Computed values

formula  system  method  remark  reverse activation barrier from the separately adsorbed products [eV]
the reaction SiHI2* → SiI2* + H* on Si-terminated Mo3Si(110) precovered with 14.8 N per nm²  1.35 nm² cell  r2SCAN+rVV10//rev-vdW-DF2  the same calculation in rev-vdW-DF2 missed its lab check on clean surfaces' barriers; the surface itself rearranges; the layer rearranges into a lower form than its reference; the layer has a lower arrangement that the search missed; counts from the reactant's rearranged layer; the top may be too high, as its layer is in a higher form than the reactant's; may include a further rebuilding of the surface; the products may have a lower form, or attract; the top lies below the separated reactants or products  -0.04
the reaction Si2H6* → SiH3SiH2* + H* on Ni/Si-terminated NiSi(111) precovered with 1.9 dmap per nm²  1.54 nm² cell, dmap: 1-dimethylamino-2-propoxide  optB88-vdW//rev-vdW-DF2  the same calculation in rev-vdW-DF2 missed its lab check on clean surfaces' barriers; the layer rearranges into a lower form than its reference; the layer has a lower arrangement that the search missed; the surface itself rearranges  1.31
SiH2I2* → SiHI2* + H* step on Co/Si-terminated CoSi(100) carrying 0.6 preadsorbed 1,4-diisopropyl-1,4-diazabutadiene (iPr-dad) ligands per nm²  1.56 nm² cell, iPr-dad: 1,4-diisopropyl-1,4-diazabutadiene  rev-vdW-DF2  this method missed its lab check on clean surfaces' barriers; an adsorbed state may be short-lived  0.60
reaction Si3H8* → SiH3SiH2SiH2* + H* on Si-terminated IrSi(011) (axes b < a < c) precovered with 5.1 F per nm²  cell cross-section 1.57 nm^2  rev-vdW-DF2  this method missed its lab check on clean surfaces' barriers  1.58